With GFN1-xTB (tight binding), we obtain for Ge3C in P-3m1 a minimum optical phonon frequency ω_min at the Γ point (imaginary modes negative) of 41.56 cm^-1.

With HSE12s+SOC, we obtain for cubic perovskite BaMoO3 in Pm-3m (-2% uniaxial strain along [111]) a minimum optical phonon frequency ω_min at the Γ point (imaginary modes negative) of 145.4 cm^-1.

With DFT (r2SCAN), we obtain for rhombohedral BiAlO3 in R3c a minimum optical phonon frequency ω_min at the Γ point (imaginary modes negative) of 76.85 cm^-1, an average lattice thermal conductivity at room temperature of 4.807 W/mK, a lattice thermal conductivity perpendicular to the c axis at room temperature of 4.626 W/mK and an isotropic average of the lattice thermal conductivity tensor at room temperature in the absence of isotopic disorder of 4.808 W/mK.

Calculations on monoclinic strontium metavanadate in C2/m (biaxial ε∥ = +2.4%, (010) plane) with DFT (r2SCAN) yield a minimum optical phonon frequency ω_min at the Γ point (imaginary modes negative) of 76.46 cm^-1, an ε∞ (isotropic average) of 4.270 and a direction-averaged n(0) of 2.066.